{"formula": "H-covered Ru(0001) (θ = 1 ML, fcc sites)", "case": "C atom (in a molecule with no bond to the surface; bonded to 2 C and S) of intact adsorbed PhSH, coverage 0.99 per nm²", "xc": "PBEsol ΔSCF on r2SCAN+rVV10 geometries", "remark": "its lab check passed, but had no case like this; a charge-transfer final state, so the main line may lie higher", "C 1s core-level binding energy relative to EF (calibrated against one experimental peak) [eV]": 285.13}
{"formula": "amorphous Al2O3 with 7.2 OH per nm²", "case": "C atom (in a molecule with no bond to the surface; bonded to H, N and 2 C; one of 2 alike) of intact adsorbed SiH3(NiPr2), coverage 0.90 per nm²", "xc": "HSE06 ΔSCF on r2SCAN+rVV10 geometries", "remark": "its lab check passed, but had no case like this; one small patch, and a learned potential made the glass; the surface is metastable, as it has a lower form", "C 1s BE (vs. E_vac of the adsorbate-free surface, one-point calibration to experiment) [eV]": 290.97}
{"formula": "bare AlN(10-10)", "case": "C atom (in C5H2F5O2; bonded to H and 2 C, and to N of the surface) of reacted hexafluoroacetylacetone (enol) (split into C5H2F5O2 (on Al and N) and F (on Al)), coverage 1.08 per nm²", "xc": "HSE06 ΔSCF on r2SCAN+rVV10 geometries", "remark": "its lab check passed, but had no case like this; other products may be lower", "C 1s BE (vs. E_vac of the adsorbate-free surface, one-point calibration to experiment) [eV]": 291.70}
{"formula": "GaN(0001) with 0.75 ML NH₂ and 0.25 ML NH₃ together capping every top Ga atom", "case": "C atom (in C5HF6O2, which has no bond to the surface; bonded to H and 2 C) of reacted hexafluoroacetylacetone (enol) (split into C5HF6O2 (with no bond to the surface) and H (on N)), coverage 0.95 per nm²", "xc": "PBEsol ΔSCF on r2SCAN+rVV10 geometries", "remark": "its lab check passed, but had no case like this; the slab has an unscreened polarization field; the slab's own field lowers the top's lines by roughly 0.2 eV against the substrate's; other products may be lower", "C 1s BE (vs. E_vac of the adsorbate-free surface, one-point calibration to experiment) [eV]": 288.42}